Simulation summary

- monoclinic CaF5Fe (C2/c, #15): r2SCAN+U mass per unit volume 3.13 g/cm3, energy above the lowest-energy combination of other phases 17 meV/atom; vs measured: CaF5Fe (P21/c): density = 3.22 g/cm³
- cubic Al3LaO8Pb2 (Pn-3m, #224): r2SCAN mass per unit volume 5.73 g/cm3, energy above the lowest-energy combination of other phases 13 meV/atom, cohesive energy (E_coh) 5.89 eV atom⁻¹
- hexagonal SiW (P-6m2, #187): r2SCAN mass per unit volume 11.86 g/cm3, energy above the lowest-energy combination of other phases 196 meV/atom, cohesive energy (E_coh) 6.36 eV atom⁻¹, N(EF) 0.30 per eV per atom
- tetragonal BaGaLiP2 (I-4m2, #119): r2SCAN mass per unit volume 4.33 g/cm3, energy above the lowest-energy combination of other phases -36 meV/atom, cohesive energy (E_coh) 3.61 eV atom⁻¹
- rhombohedral O6SiTa3 (R-3m, #166): r2SCAN mass per unit volume 7.98 g/cm3, energy above the lowest-energy combination of other phases 115 meV/atom, cohesive energy (E_coh) 7.16 eV atom⁻¹
- TeS2 (P-3m1): vdW-DF-cx mass per unit volume 4.45 g/cm3
- trigonal Al2CaGe2Zn2 (P-3m1, #164): r2SCAN mass per unit volume 4.29 g/cm3, energy above the lowest-energy combination of other phases 27 meV/atom, cohesive energy (E_coh) 3.18 eV atom⁻¹, N(EF) 0.10 per eV per atom
- rhombohedral H4ScTi (R-3m, #166): rev-vdW-DF2 mass per unit volume 3.37 g/cm3, energy above the lowest-energy combination of other phases 19 meV/atom, N(EF) 0.38 per eV per atom
- monoclinic Hg3Mo2Se12W4 (C2/m, #12): r2SCAN+rVV10 mass per unit volume 9.00 g/cm3, energy above the lowest-energy combination of other phases 13 meV/atom, cohesive energy (E_coh) 4.35 eV atom⁻¹
- rhombohedral S3SbTl3 (R3m, #160): r2SCAN+rVV10 mass per unit volume 7.13 g/cm3, energy above the lowest-energy combination of other phases -8 meV/atom, cohesive energy (E_coh) 3.15 eV atom⁻¹
- mariinskite (beryllium chromite): r2SCAN+U mass per unit volume 4.63 g/cm3, energy above the lowest-energy combination of other phases -15 meV/atom; vs measured: density = 4420 kg/m³
- Sr2AlSn3 (P3m1): r2SCAN mass per unit volume 4.90 g/cm3, cohesive energy (E_coh) 3.35 eV atom⁻¹, N(EF) 0.334 per eV per atom
- BaPdF4 (I4/mcm): r2SCAN+rVV10 mass per unit volume 5.20 g/cm3, energy above the lowest-energy combination of other phases -2 meV/atom, cohesive energy (E_coh) 4.52 eV atom⁻¹; vs measured: density = 5.17 g/cm³ (KBrF4 type, pycnometry)
- hexagonal Al4O11PbPt2 (P63mc, #186): r2SCAN mass per unit volume 7.87 g/cm3, cohesive energy (E_coh) 5.46 eV atom⁻¹
- rhombohedral CuLuTe2 (R3m, #160): r2SCAN mass per unit volume 7.32 g/cm3, cohesive energy (E_coh) 4.17 eV atom⁻¹
- monoclinic Au2Bi2CaCu4MgPd2 (Cm, #8): r2SCAN mass per unit volume 10.51 g/cm3, energy above the lowest-energy combination of other phases 140 meV/atom, cohesive energy (E_coh) 3.50 eV atom⁻¹, N(EF) 0.243 per eV per atom